Computed values

Formula, Symmetry, System, Functional, Remark, Result
BaInGaS4, I-4, "wavelength: 266, thickness: 1200, diameter: 40, bias: 3, gap: HSE06, bands: semilocal", "a photodiode's simulation (drift-diffusion, with HSE06's gap and AMSET on r²SCAN's bands)", -, photodiode 3 dB bandwidth 7.07 GHz; quantum efficiency at a wavelength of 266 nm 100 %; bandwidth × quantum efficiency 7.07 GHz; photocurrent density at saturation 588.6 A/cm²
scheelite zirconium orthogermanate, -, "wavelength: 193, thickness: 1200, diameter: 40, bias: 3, gap: HSE06, bands: semilocal", "a photodiode's simulation (drift-diffusion, with HSE06's gap and AMSET on r²SCAN's bands)", -, photodiode 3 dB bandwidth 4.84 GHz; quantum efficiency at a wavelength of 193 nm 100 %; bandwidth × quantum efficiency 4.84 GHz; photocurrent density at saturation 1016.2 A/cm²
Sn3O4, P21/c, -, "a photodiode's simulation (drift-diffusion, with HSE06's gap and AMSET on r²SCAN's bands)", -, photodiode 3 dB bandwidth 2.84 GHz; bandwidth × quantum efficiency 2.84 GHz; photocurrent density at saturation 151.9 A/cm²; quantum efficiency at a wavelength of 355 nm 100 %
PbSn7O16, P2, -, "a photodiode's simulation (drift-diffusion, with HSE06's gap and AMSET on r²SCAN's bands)", -, photodiode 3 dB bandwidth 10.36 GHz; bandwidth × quantum efficiency 10.36 GHz; photocurrent density at saturation 572.8 A/cm²; quantum efficiency at a wavelength of 355 nm 100 %
NaSr2SbS4, Cm, "wavelength: 580, thickness: 500, diameter: 5, bias: 0, gap: HSE06, bands: semilocal", "a photodiode's simulation (drift-diffusion, with HSE06's gap and AMSET on r²SCAN's bands)", -, photodiode 3 dB bandwidth 11.97 GHz; quantum efficiency at a wavelength of 580 nm 50 %; bandwidth × quantum efficiency 6.03 GHz; photocurrent density at saturation 3726.4 A/cm²
Al32O47, C2, "wavelength: 193, thickness: 2000, diameter: 50, bias: 3, gap: HSE06, bands: semilocal, electron mobility: 219, hole mobility: 1.7", "a photodiode's simulation (drift-diffusion from r²SCAN and HSE06, with an input set by hand)", with an input set by hand, photodiode 3 dB bandwidth 10.99 GHz; quantum efficiency at a wavelength of 193 nm 100 %; bandwidth × quantum efficiency 10.99 GHz; photocurrent density at saturation 793.9 A/cm²
La4Sn3GeO14, R-3m, "wavelength: 193, thickness: 1200, diameter: 40, bias: 3, gap: HSE06, bands: semilocal", "a photodiode's simulation (drift-diffusion, with HSE06's gap and AMSET on r²SCAN's bands)", -, photodiode 3 dB bandwidth 10.93 GHz; quantum efficiency at a wavelength of 193 nm 100 %; bandwidth × quantum efficiency 10.93 GHz; photocurrent density at saturation 2003.8 A/cm²